formula & space group & method & result \\
\hline
orthorhombic SrSc$_{2}$Ga$_{4}$ & Immm & r2SCAN & C$_{44}$ 57.7 GPa; C$_{55}$ 33.1 GPa; C$_{66}$ 53.9 GPa \\
orthorhombic Pd$_{5}$Al$_{2}$Si & Pbam & r2SCAN & unscreened free-carrier plasma energy ħω_p 4.45 eV; lowest principal unscreened plasma frequency 3.94 eV; lowest plasmon excitation energy 18.25 eV; quasi-static Q$_{LSPR}$ (−ε$_{1}$/ε$_{2}$) at 633 nm 0.34; absorptance averaged over the solar spectrum in the opaque limit 36 %; light transmittance τ$_{v}$ of a 10 nm layer 33 % \\